Computed values

1. rhombohedral LiCuNb2O6 (R3): r²SCAN conduction-band effective mass parallel to the ab plane 2.2 m_e, electron effective mass along c 0.99 m_e